First-principles data

Calculations on the 19 O atoms (those within 4 Å of the defect) at an O vacancy with one H 3.4 Å away (charge +1; as H on metal; the missing O was bonded to 2 Ga and 1 Zn; the metals nearest to the vacant site are Ga at 1.7 Å, Ga at 2.0 Å, Zn at 2.1 Å, Ga at 3.3 Å and Zn at 3.4 Å) in a-Ga-Zn-O (cation ratio Ga:Zn = 2:1) with r2SCAN meta-GGA (remark: not checked against measurements; a learned potential made the glass; without the cell's charged background, about 0.2 eV higher per unit of positive charge) yield an average defect-induced change in the initial-state O 1s binding energy of the same atoms of 0.00 eV. With r2SCAN meta-GGA, we obtain for the 14 O atoms (those within 4 Å of the defect) at an O vacancy holding one H (charge +1; as H on metal; the missing O was bonded to 4 In; nearest metals In at 2.1 Å, In at 2.2 Å, In at 2.4 Å, In at 2.8 Å and Zn at 3.7 Å) in a-In-Zn-O (cation ratio In:Zn = 2:1) (remark: not checked against measurements; a learned potential made the glass; the structure isn't a minimum in HSE06; without the cell's charged background, about 0.2 eV higher per unit of positive charge) an average defect-induced change in the initial-state O 1s binding energy of the same atoms of 0.13 eV. Calculations on the 11 O atoms (those within 4 Å of the defect) at interstitial H (charge -1; as H on metal; nearest metals Zn at 1.6 Å, Zn at 1.7 Å, Zn at 2.8 Å, Zn at 2.8 Å and Ga at 2.9 Å) in non-crystalline In–Ga–Zn oxide with [In]:[Ga]:[Zn] = 1:3:6 with r2SCAN meta-GGA (remark: not checked against measurements; a learned potential made the glass; usually not the lowest form at this charge; includes a lasting rearrangement of the glass; without the cell's charged background, about 0.2 eV higher per unit of positive charge) yield an average defect-induced change in the initial-state O 1s binding energy of the same atoms of -0.15 eV. With r2SCAN meta-GGA, we obtain for the 13 O atoms (those within 4 Å of the defect) at an O vacancy holding one H (charge +1; as H on metal; the missing O was bonded to 1 Ga and 3 Zn; nearest metals Zn at 1.9 Å, Zn at 1.9 Å, Ga at 2.0 Å, Zn at 2.4 Å and Zn at 3.7 Å) in a-Ga-Zn-O (cation ratio Ga:Zn = 1:1) (remark: not checked against measurements; a learned potential made the glass; without the cell's charged background, about 0.2 eV higher per unit of positive charge) an average defect-induced change in the initial-state O 1s binding energy of the same atoms of 0.23 eV. Calculations on the 19 non-hydroxyl O atoms (those within 4 Å of the defect) at an O vacancy holding two H (charge +2; as one H on metal and a hydroxyl; the missing O was bonded to 3 Ga; nearest metals Ga at 1.9 Å, Ga at 1.9 Å, Ga at 3.1 Å, Ga at 3.8 Å and Ga at 3.9 Å) in amorphous In-Ga oxide (In:Ga = 1:5) with r2SCAN meta-GGA (remark: not checked against measurements; a learned potential made the glass; without the cell's charged background, about 0.2 eV higher per unit of positive charge) yield an average defect-induced change in the initial-state O 1s binding energy of the same atoms of 0.25 eV. Calculations on the 13 O atoms (those within 4 Å of the defect) at interstitial H (charge -1; as H on metal; nearest metals Zn at 1.8 Å, Ga at 1.8 Å, Zn at 2.2 Å, Zn at 2.5 Å and Zn at 2.7 Å) in non-crystalline In–Ga–Zn oxide with [In]:[Ga]:[Zn] = 1:1:4 with r2SCAN meta-GGA (remark: not checked against measurements; a learned potential made the glass; usually not the lowest form at this charge; without the cell's charged background, about 0.2 eV higher per unit of positive charge) yield an average defect-induced change in the initial-state O 1s binding energy of the same atoms of -0.07 eV. With r2SCAN meta-GGA, we obtain for the 14 O atoms (those within 4 Å of the defect) at an O vacancy (charge 0; the missing O was bonded to 1 In, 1 Ga and 1 Zn; nearest metals Zn at 2.1 Å, In at 2.3 Å, Ga at 2.5 Å, Ga at 2.6 Å and Zn at 3.2 Å) in amorphous In-Ga-Zn oxide (In:Ga:Zn = 3:2:1) (remark: not checked against measurements; a learned potential made the glass) an average defect-induced change in the initial-state O 1s binding energy of the same atoms of 0.03 eV. With r2SCAN meta-GGA, we obtain for the 16 non-hydroxyl O atoms (those within 4 Å of the defect) at an O vacancy holding two H (charge +2; as one H on metal and a hydroxyl; the missing O was bonded to 4 In; nearest metals In at 2.0 Å, In at 2.3 Å, In at 2.4 Å, In at 2.9 Å and In at 4.0 Å) in amorphous In2O3 (a-In2O3) (remark: not checked against measurements; a learned potential made the glass; without the cell's charged background, about 0.2 eV higher per unit of positive charge) an average defect-induced change in the initial-state O 1s binding energy of the same atoms of 0.18 eV. With r2SCAN meta-GGA, we obtain for the 12 O atoms (those within 4 Å of the defect) at interstitial H (charge -1; as H on metal; nearest metals Zn at 1.7 Å, In at 2.0 Å, Zn at 2.7 Å, In at 2.8 Å and Zn at 2.9 Å) in amorphous In-Zn oxide (In:Zn = 1:2) (remark: not checked against measurements; a learned potential made the glass; usually not the lowest form at this charge; includes a lasting rearrangement of the glass; without the cell's charged background, about 0.2 eV higher per unit of positive charge) an average defect-induced change in the initial-state O 1s binding energy of the same atoms of 0.03 eV. Calculations on the 13 O atoms (those within 4 Å of the defect) at an O vacancy (charge +2; the missing O was bonded to 2 In and 2 Zn; nearest metals Zn at 1.8 Å, In at 2.3 Å, In at 2.3 Å, Zn at 2.8 Å and Ga at 3.3 Å) in non-crystalline In–Ga–Zn oxide with [In]:[Ga]:[Zn] = 1:1:2 with r2SCAN meta-GGA (remark: not checked against measurements; a learned potential made the glass; without the cell's charged background, about 0.2 eV higher per unit of positive charge) yield an average defect-induced change in the initial-state O 1s binding energy of the same atoms of 0.27 eV. With r2SCAN meta-GGA, we obtain for the 24 non-hydroxyl O atoms (those within 4 Å of the defect) at an O vacancy holding two H (charge +2; as one H on metal and a hydroxyl; the missing O was bonded to 1 In and 2 Ga; nearest metals Ga at 1.8 Å, Ga at 2.0 Å, In at 2.6 Å, In at 3.3 Å and In at 3.3 Å) in a-In-Ga-O (cation ratio In:Ga = 2:1) (remark: not checked against measurements; a learned potential made the glass; includes a lasting rearrangement of the glass; without the cell's charged background, about 0.2 eV higher per unit of positive charge) an average defect-induced change in the initial-state O 1s binding energy of the same atoms of 0.16 eV. With r2SCAN meta-GGA, we obtain for the 20 non-hydroxyl O atoms (those within 4 Å of the defect) at an O vacancy holding two H (charge +2; as one H on metal and a hydroxyl; the missing O was bonded to 4 In; nearest metals In at 2.2 Å, In at 2.2 Å, In at 2.5 Å, Zn at 3.0 Å and In at 3.1 Å) in non-crystalline In–Ga–Zn oxide with [In]:[Ga]:[Zn] = 2:1:3 (remark: not checked against measurements; a learned potential made the glass; includes a lasting rearrangement of the glass; without the cell's charged background, about 0.2 eV higher per unit of positive charge) an average defect-induced change in the initial-state O 1s binding energy of the same atoms of 0.16 eV. With r2SCAN meta-GGA, we obtain for the 18 non-hydroxyl O atoms (those within 4 Å of the defect) at two interstitial H from a split H2 (charge 0; as one H on metal and a hydroxyl; the metals nearest to either H are In at 1.8 Å, Zn at 2.3 Å, Zn at 2.4 Å, In at 2.8 Å and In at 2.8 Å) in a-In-Zn-O (cation ratio In:Zn = 5:1) (remark: not checked against measurements; a learned potential made the glass) an average defect-induced change in the initial-state O 1s binding energy of the same atoms of -0.04 eV. With r2SCAN meta-GGA, we obtain for the 22 O atoms (those within 4 Å of the defect) at an O vacancy with one H 5.5 Å away (charge +1; as H on metal; the missing O was bonded to 1 In and 2 Ga; the metals nearest to the vacant site are Ga at 1.8 Å, Ga at 2.1 Å, In at 2.3 Å, Ga at 2.8 Å and Ga at 3.3 Å) in amorphous In-Ga-Zn oxide (In:Ga:Zn = 2:3:1) (remark: not checked against measurements; a learned potential made the glass; without the cell's charged background, about 0.2 eV higher per unit of positive charge) an average defect-induced change in the initial-state O 1s binding energy of the same atoms of 0.11 eV. With r2SCAN meta-GGA, we obtain for the 13 O atoms (those within 4 Å of the defect) at an O vacancy holding one H (charge -1; as H on metal; the missing O was bonded to 3 Ga; nearest metals Ga at 1.9 Å, Ga at 2.1 Å, Ga at 2.4 Å, Ga at 2.7 Å and Ga at 3.4 Å) in a-In-Ga-O (cation ratio In:Ga = 1:2) (remark: not checked against measurements; a learned potential made the glass; it may ionize in a larger cell; metals trap two of the electrons, and in HSE06 such forms are almost never as stable as charge +1; without the cell's charged background, about 0.2 eV higher per unit of positive charge) an average defect-induced change in the initial-state O 1s binding energy of the same atoms of 0.11 eV. With r2SCAN meta-GGA, we obtain for the 10 O atoms (those within 4 Å of the defect) at an O vacancy (charge 0; the missing O was bonded to 2 In and 2 Zn; nearest metals Zn at 1.8 Å, In at 2.2 Å, In at 2.2 Å, Zn at 2.4 Å and Zn at 3.1 Å) in a-In-Zn-O (cation ratio In:Zn = 1:3) (remark: not checked against measurements; a learned potential made the glass; it may ionize in a larger cell) an average defect-induced change in the initial-state O 1s binding energy of the same atoms of 0.10 eV. With r2SCAN meta-GGA, we obtain for the 13 O atoms (those within 4 Å of the defect) at an O vacancy (charge 0; the missing O was bonded to 2 In, 1 Ga and 1 Zn; nearest metals In at 1.8 Å, Zn at 1.9 Å, In at 2.3 Å, Zn at 3.2 Å and Ga at 3.2 Å) in amorphous In-Ga-Zn oxide (In:Ga:Zn = 1:3:2) (remark: not checked against measurements; a learned potential made the glass; includes a lasting rearrangement of the glass) an average defect-induced change in the initial-state O 1s binding energy of the same atoms of 0.02 eV. Calculations on the 22 non-hydroxyl O atoms (those within 4 Å of the defect) at an O vacancy holding two H (charge +2; as one H on metal and a hydroxyl; the missing O was bonded to 2 Ga and 1 Zn; nearest metals Ga at 1.9 Å, Ga at 2.2 Å, Zn at 2.6 Å, Ga at 3.0 Å and Ga at 3.6 Å) in amorphous In-Ga-Zn oxide (In:Ga:Zn = 1:4:1) with r2SCAN meta-GGA (remark: not checked against measurements; a learned potential made the glass; without the cell's charged background, about 0.2 eV higher per unit of positive charge) yield an average defect-induced change in the initial-state O 1s binding energy of the same atoms of 0.21 eV. Calculations on the 14 O atoms (those within 4 Å of the defect) at an O vacancy (charge 0; the missing O was bonded to 2 In, 1 Ga and 1 Zn; nearest metals In at 1.7 Å, In at 1.9 Å, Zn at 2.6 Å, Ga at 3.2 Å and Ga at 3.3 Å) in non-crystalline In–Ga–Zn oxide with [In]:[Ga]:[Zn] = 5:1:3 with r2SCAN meta-GGA (remark: not checked against measurements; a learned potential made the glass) yield an average defect-induced change in the initial-state O 1s binding energy of the same atoms of -0.14 eV. Calculations on the 16 O atoms (those within 4 Å of the defect) at an O vacancy with one H 4.3 Å away (charge +1; as H on metal; the missing O was bonded to 2 In and 1 Ga; the metals nearest to the vacant site are Ga at 1.9 Å, In at 2.4 Å, In at 2.9 Å, Zn at 3.3 Å and Zn at 4.0 Å) in amorphous InGaZnO4 with a low mass density of 4.75 g cm⁻³ with r2SCAN meta-GGA (remark: not checked against measurements; a learned potential made the glass; without the cell's charged background, about 0.2 eV higher per unit of positive charge) yield an average defect-induced change in the initial-state O 1s binding energy of the same atoms of 0.14 eV. Calculations on the model's 50 O atoms bonded to three Al in the amorphous Al2O3 in a stack of amorphous Al2O3 film on amorphous InGaZnO4 with PBEsol on HSE06 geometries (remark: atoms' shifts narrowly missed their lab check; one small model of the interface) yield an average O 1s binding-energy shift in the initial-state approximation, referenced to the mean of the oxygen atoms inside the amorphous Al2O3 of 0.04 eV, a minimum O 1s binding energy shift without final-state screening, measured from the average line inside the amorphous Al2O3 of -1.01 eV and a max initial-state ΔE_B(O 1s) relative to the average E_B inside the amorphous Al2O3 of 0.80 eV. With r2SCAN meta-GGA, we obtain for the 12 non-hydroxyl O atoms (those within 4 Å of the defect) at interstitial H (charge +1; as a hydroxyl; nearest metals Zn at 2.5 Å, In at 2.6 Å, In at 2.6 Å, In at 2.7 Å and In at 3.1 Å) in a-In-Zn-O (cation ratio In:Zn = 1:1) (remark: not checked against measurements; a learned potential made the glass; includes a lasting rearrangement of the glass; without the cell's charged background, about 0.2 eV higher per unit of positive charge) an average defect-induced change in the initial-state O 1s binding energy of the same atoms of 0.08 eV. With r2SCAN meta-GGA, we obtain for the 14 non-hydroxyl O atoms (those within 4 Å of the defect) at interstitial H (charge -1; as a hydroxyl; nearest metals In at 2.4 Å, In at 2.7 Å, In at 2.8 Å, Ga at 2.9 Å and In at 3.4 Å) in non-crystalline In–Ga–Zn oxide with [In]:[Ga]:[Zn] = 10:1:1 (remark: not checked against measurements; a learned potential made the glass; the structure isn't a minimum in HSE06; it may ionize in a larger cell; metals trap two of the electrons, and in HSE06 such forms are almost never as stable as charge +1; includes a lasting rearrangement of the glass; without the cell's charged background, about 0.2 eV higher per unit of positive charge) an average defect-induced change in the initial-state O 1s binding energy of the same atoms of -0.01 eV.